monoclinic Sr2CuF8 in C2/m, no. 12 was studied in r²SCAN, where its volume per atom equals 12.7 Å³ per atom.

Within r²SCAN, TaRhIrZn in I-4m2 is found to have a volume per atom of 14.7 Å³ per atom.